Computed values

HSE06 gives the (100) surface of Nb2Fe in I4/mmm (6.2 Å film) an electronic DOS in a window of about ±0.2 eV centered on the Fermi energy of 0.702 states/eV per atom, a spin polarization near the Fermi level of -11.76 % and a largest on-site spin moment of 3.308 μB.